Compound & Space group & Case & Method & Remark & Result \\
\hline
amorphous ternary oxide containing indium and zinc in a mole ratio of 1 to 2 & - & O atom (bonded to 1 In and 3 Zn; 3.14 Å from the defect) at an O vacancy (charge 0; the missing O was bonded to 1 In and 3 Zn; nearest metals In at 1.9 Å, Zn at 2.0 Å, Zn at 2.5 Å, Zn at 2.6 Å and Zn at 3.3 Å) & DFT (r2SCAN) & not checked against measurements; a learned potential made the glass; the structure isn't a minimum in HSE06; includes a lasting rearrangement of the glass; with the core hole its sign may differ & O 1s BE shift (initial state only) vs. mean O BE of the defect-free film 0.54 eV; initial-state ΔBE(O 1s) vs. the same atom without the defect -0.01 eV \\
isolated system of one neutral yttrium atom and one neutral technetium atom & - & lowest electronic state found, the interaction energy over the bare nuclei's repulsion & scalar-relativistic r2SCAN & not checked against measurements; r2SCAN's free Tc atom has a configuration that isn't the lowest in CCSD(T) & screening function χ at an internuclear separation of 1.6 Å 0.000349; screening function χ at an internuclear separation of 1.8 Å -5.58e-05; screening function χ at an internuclear separation of 2 Å -0.000204 \\
gas-phase dissociative electron attachment e⁻ + HfCpBr2 → HfBr2⁻ + Cp & - & - & PBE0-D3(BJ)//ωB97X-D3(BJ) & not checked against measurements & thermochemical threshold at 0 K 3.38 eV \\
[Co(NH$_{3}$)$_{2}$(H$_{2}$O)$_{4}$]²⁺ dissolved in water & - & octahedral, quartet & ωB97M-V/SMD//B3LYP-D4 with no outer waters & - & cobalt–ammonia Wiberg bond order 0.22; min. Co–O(aqua) Wiberg bond order (WBO) 0.14; Co–H₂O Wiberg bond order (highest value) 0.15 \\
wurtzite AlN with substitutional Ti (2.08% of cations) and substitutional C (2.08% of anions) & - & stress-free, one quasi-random Al47TiCN47 cell & DFT-PBEsol & - & static relative permittivity ε$_{r}$ normal to c at constant strain 8.44; c-axis static dielectric constant, strain-clamped 10.28 \\
amorphous ternary oxide containing indium and gallium in a mole ratio of 1 to 5 & - & O atom (bonded to 3 Ga; 3.06 Å from the defect) at an O vacancy holding one H (charge +1; as H on metal; the missing O was bonded to 3 Ga; nearest metals Ga at 1.9 Å, Ga at 2.1 Å, Ga at 2.3 Å, In at 3.0 Å and Ga at 3.4 Å) & HSE06 on r2SCAN geometries & such values missed their lab check; a learned potential made the glass & ¹⁷O NMR quadrupolar coupling parameter C_Q 7.58 MHz \\
Si$_{0.5}$Ge$_{0.5}$(001)/SiO$_{2}$ heterostructure with the Si$_{0.5}$Ge$_{0.5}$ epitaxially strained to Si & - & Ge atom (bonded to 3 Si at 2.39 to 2.46 Å and 1 Ge at 2.49 Å; 0.5 Å into the Si0.5Ge0.5 from the interface) in a stack & hybrid DFT (HSE06) & one small model of the interface; the alloy is an ordered stand-in & germanium partial atomic charge (IAO scheme, ground state) -0.24 e \\
SiO$_{2}$ (amorphous, Si-CH$_{3}$ coverage 4.1 nm⁻²) & - & etch step (*O)2Si(CH3)2 + HCl(g) → (*O)2SiCl(CH3) + CH4(g) (HCl replacing CH3), at the Si that starts bonded to O at 1.64, O at 1.65, C at 1.84 and C at 1.85 Å, whose 1.84 Å bond breaks, 1.45 nm² cell & HSE06-D3(BJ)//r2SCAN+rVV10 with a CCSD(T) cluster correction & r2SCAN+rVV10 missed its lab check on barriers; may include the release of crowding strain; one patch of a glass that a learned potential made; one site of one small amorphous model & intrinsic activation barrier (referenced to the adsorbed reactants) 2.06 eV; E$_{TS}$ (relative to separated reactants) 1.78 eV; activation energy of the reverse reaction starting from the adsorbed products 3.29 eV \\
reaction Ta(HN(CH3)2)N* → TaN* + HN(CH3)2* on N-terminated ε-TaN(10-11) & - & - & r2SCAN+rVV10//rev-vdW-DF2 & the same calculation in rev-vdW-DF2 missed its lab check & forward activation barrier from the adsorbed reactant 0.85 eV \\
isolated system of one neutral iron atom and one neutral copper atom & - & lowest electronic state found, relative to the separate atoms & scalar-relativistic PBE0 & not checked against measurements & energy relative to the separated atoms at R = 2 Å -0.629 eV \\
rutile TiO2 with 2 La for Ti and 1 Mo for Ti in 8 formula units & - & lowest arrangement found, stress-free, space group P1 & DD-PBE0 on r2SCAN+rVV10 geometries & not checked against measurements; the rutile cell is partly reconstructed & calculated band gap E$_{g}$ 4.0 eV \\
ordered inverse spinel SnZn$_{2}$O$_{4}$ & P4$_{1}$22 & Ag at the Sn position (AgSn), with the pure elements as reservoirs & rev-vdW-DF2 with HSE06 band edges & not checked against measurements & formation energy for E$_{F}$ in the middle of the band gap 5.93 eV; stable charge state q at midgap E$_{F}$ 0.00 e \\
OH-terminated amorphous HfO$_{2}$ (6.7 OH/nm²) & - & reaction O-H* + AlCl3 → O-AlCl2* + HCl (first ligand exchange), 1.19 nm² cell & RPBE//r2SCAN+rVV10 & r2SCAN+rVV10 missed its lab check on barriers; a higher saddle may lie on the way; a more strongly bound state lies off this path; one patch of a glass that a learned potential made & transition-state energy relative to the adsorbed state 1.15 eV; overall barrier height, largest energy difference between any state and a later, higher one, counting desorption 1.15 eV \\
reaction Mo$_{2}$Cl$_{10}$(cr) = Mo$_{2}$Cl$_{10}$(g) & - & molecular crystal, space group Pnma, 4 formula units per primitive cell & rev-vdW-DF2 & this method missed its lab check on differences between like compounds; the crystal's electronic state is unsure; this functional's sublimation energies depend on the pseudopotentials & static-lattice sublimation energy 139.8 kJ mol⁻¹; Δ$_{sub}$H at 298 K 135.0 kJ mol⁻¹; static sublimation energy without molecular relaxation 142.0 kJ mol⁻¹; ΔE$_{intra}$ (crystal conformation → relaxed gas-phase conformation) -2.2 kJ mol⁻¹ \\
AlLi & Fd-3m & Li on Al's site paired with one Al vacancy & RPBE + transition-state theory with r2SCAN vibrations & the same calculation in r2SCAN missed its lab check on diffusion in compounds; its lowest form is Li vacancy plus 2 × Li on Al's site & log10(D$_{defect}$ / cm² s⁻¹) at 300 °C -12.3 \\
H$_{3}$PO$_{4}$-induced splitting of Si(NH$_{2}$)$_{3}$-NHSi(CH$_{3}$)$_{3}$ (SiCN model cluster) at its Si–N bond under aqueous conditions & - & 3 further explicit waters, etchant at 1 mol/L, an alternative to the lowest path found, associative path & PBE0-D3(BJ)/SMD//B3LYP-D4 & this method missed its lab check; ωB97M-V's Si-N barriers are far below those from measured etch rates & maximum Gibbs energy rise from the reactants or any minimum to a later transition state at 25 °C 51.3 kJ mol⁻¹ \\
rutile GeO$_{2}$ & P4$_{2}$/mnm & Al at an interstitial site (Al$_{\mathrm{i}}$), in the lowest form on its migration path & hybrid DFT (HSE06) & not checked against measurements & Ω$_{rel}$ for q = +3 with E$_{F}$ at the valence-band maximum 16.4 Å³; Ω$_{rel}$ for q = +3 with E$_{F}$ at the conduction-band minimum 41.8 Å³ \\
the gas-phase reaction SeH(OMe) → SeH + OMe & - & - & a collision-limit estimate on PBE0-D3(BJ) & not checked against measurements & upper limit of log10 k∞ (k∞ in s⁻¹) at 200 °C -4.9; upper limit of log10 k∞ (k∞ in s⁻¹) at 300 °C -1.1; upper limit of log10 k∞ (k∞ in s⁻¹) at 400 °C 1.6 \\
clean (111) facet of Cu & - & bis(cyclopentadienyl)cobalt adsorbed on a full inhibitor layer of butanethiol (bound by BuSH → C4H9S* + ½ H2; 6.1 per nm²), less one molecule per cell,, 1.48 nm² cell & r2SCAN+rVV10 & - & minimum interatomic distance between C of the adsorbed molecule and Cu of the substrate surface 3.00 Å; z-position of the precursor Co relative to the top heavy atom of the undisturbed layer -2.5 Å; net Bader charge of the adsorbed molecule 0.20 e \\
reaction SiH2OC(CH3)(CHC(CH3)(O))* → SiHOC(CH3)(CHC(CH3)(O))* + H* on Ni/Si-terminated NiSi(010) (axes b < a < c) & - & - & r2SCAN+rVV10//rev-vdW-DF2 & the same calculation in rev-vdW-DF2 missed its lab check & forward activation barrier from the adsorbed reactant 0.12 eV \\
surface decomposition of Al(CH$_{3}$)$_{2}$Cl* to Al(CH$_{3}$)$_{2}$* + Cl* on the Al termination of Al$_{3}$Ti(110) & - & - & r2SCAN+rVV10//rev-vdW-DF2 & the same calculation in rev-vdW-DF2 missed its lab check; an adsorbate has partly split; only an estimate, as no saddle converged; the top lies below the separated reactants or products & forward activation barrier from the adsorbed reactant -0.11 eV \\
gas-phase reaction PF4 → PF3 + F & - & - & a collision-limit estimate on CCSD(T)//PBE0-D3(BJ) & not checked against measurements & upper limit of log10 k∞ (k∞ in s⁻¹) at 200 °C -8.2; upper limit of log10 k∞ (k∞ in s⁻¹) at 300 °C -3.8; upper limit of log10 k∞ (k∞ in s⁻¹) at 400 °C -0.8 \\
2×1 reconstruction of the clean Si(001) surface & - & reaction B2H6(g) → BH3* + BH3* (dissociative adsorption; the two halves go to opposite ends of two neighbouring dimers) at whichever two nearby dimer atoms give the lowest path (bare Si and bare Si), 2.36 nm² cell & transition-state theory on rev-vdW-DF2//r2SCAN+rVV10 & r2SCAN+rVV10 missed its lab check on barriers & log10 k (s⁻¹) for barrier crossing starting from an intermediate, 800 °C 10.1; log10 k (s⁻¹) for barrier crossing starting from an intermediate, 1000 °C 10.7 \\
the reaction Mo((CH3)3CN)* → Mo* + (CH3)3CN* on Si-terminated tetragonal MoSi2(112) & - & - & harmonic transition-state theory on r2SCAN+rVV10//rev-vdW-DF2 & the same calculation in rev-vdW-DF2 missed its lab check on barriers; a much lower path may exist & log10 of the forward rate constant in s⁻¹ at 200 °C -6.4; log10 of the forward rate constant in s⁻¹ at 300 °C -3.1; log10 of the forward rate constant in s⁻¹ at 400 °C -0.8; log10(k$_{rev}$/s⁻¹) at 300 °C, per site at unit coverages 0.5 \\
gas-phase dissociation HfCp(OH)3⁻ → HfCp(OH)2⁻ + OH & - & - & ωB97M-V//ωB97X-D3(BJ) & not checked against measurements; the ion is at best metastable & dissociation energy at 0 K 4.51 eV \\
surface decomposition of HN(CH$_{3}$)$_{2}$* to N(CH$_{3}$)$_{2}$* + H* on the Si termination of NiSi$_{2}$(111) & - & - & r2SCAN+rVV10//rev-vdW-DF2 & the same calculation in rev-vdW-DF2 missed its lab check & forward activation barrier from the adsorbed reactant 1.16 eV; transition-state energy referenced to the vapor-phase reactant -0.19 eV \\
amorphous Si$_{3}$N$_{4}$ surface with 4.3 NH$_{2}$ nm⁻² and 4.3 NH nm⁻² & - & reaction [CHO2]* + MoCl5 → Cl* + [CHO2]MoCl4 at a full inhibitor layer of HCOOH (bound by HCOOH + NH2* → CHO2* + NH3; 4.3 per nm²), 1.16 nm² cell, gas at 10 Pa & transition-state theory on r2SCAN+rVV10 & not checked against measurements; its edge-sharing tetrahedra may be unusually reactive; one patch of a glass that a learned potential made; the slab has a lower form; with estimated vibrations & log10 of the pre-exponential factor for the reaction from the adsorbed state in s⁻¹ at 400 °C 13.2; common logarithm of the forward reaction rate coefficient (per second, from the adsorbed state) at 400 °C -4.0 \\
Ru(0001), with a quarter layer of O in hcp hollows (2×2) & - & full inhibitor layer of (dimethylamino)trimethylsilane (bound by SiMe3(NMe2) → SiC3H9* + C2H6N*), 1.76 nm² cell, 1.1 molecules per nm² & r2SCAN+rVV10 & - & mean Si–O bond distance between adsorbate and surface 1.68 Å; mean net Bader charge of the largest adsorbed fragment per molecule 0.83 e; Δμ$_{z}$ of the cell relative to the uninhibited surface, with z along the outward normal and positive meaning positive end outward 1.52 e Å \\
uncovered (111) face of iridium & - & C atom (bonded to 3 H and N; one of 8 alike) of intact adsorbed Hf(NMe2)4, coverage 0.98 per nm² & PBEsol ΔSCF on r2SCAN+rVV10 geometries & not checked against measurements & C 1s core-level shift (CLS) referenced to C with 3 H and one N as neighbors in the free Hf(NMe2)4 molecule, with the adsorbate-free substrate's work function added -0.59 eV \\
Al-doped HfO$_{2}$/SiO$_{2}$ bilayer on the Si(001) substrate & - & model's 10 Hf atoms bonded to seven O in the amorphous HfO2 in a stack & PBEsol on HSE06 geometries & atoms' shifts narrowly missed their lab check; one small model of the interface; the frozen core made Hf's shifts 21% too large in test molecules & average initial-state hafnium 4f core-level binding energy shift with respect to the mean line position within the amorphous HfO$_{2}$ 0.10 eV; min. initial-state Hf 4f CLS (vs. a-HfO$_{2}$ interior average) -0.33 eV; maximum initial-state Hf 4f core-level shift relative to the mean line inside the amorphous HfO$_{2}$ 0.32 eV \\
free-standing Hf$_{0.5}$Zr$_{0.5}$O$_{2}$ slab (parent phase: antipolar orthorhombic Pbca, orientation: (100), cation layers: 6) & - & indexed on a 10.0 × 5.2 × 5.1 Å cell, Hf and Zr in alternate planes, in-plane lattice relaxed, with areas as cut, bare & HSE06 on r2SCAN+rVV10 geometries & not checked against measurements; the k-mesh can miss a band edge & χ (bulk CBM, two-surface average) 3.09 eV \\
the aqueous cleavage of the Si-C bond of Si(OH)F2-CH3 (a cluster model of a low-k organosilicate) by acid hydrolysis with H3O⁺ & - & 3 further explicit waters, etchant at 1 mol/L, associative path & DLPNO-CCSD(T)/CBS//B3LYP-D4 plus ωB97M-V/SMD solvation & this method missed its lab check; in ωB97M-V/SMD it lies below a neighboring minimum, so is no barrier from that side; probably too high, as the hydronium must stay beside the bond & ΔG‡(TS1) vs. separated reactants (Si–O formation + H transfer, 25 °C) 73.2 kJ mol⁻¹ \\